HSE06 hybrid DFT predicts that La4Cu4O4Se3S (P4mm) has a computed E_g (with SOC) of 2.72 eV.

r2SCAN meta-GGA gives Ce5ThS6 (C2/m, #12) a computed E_g (with SOC) of 0.00 eV.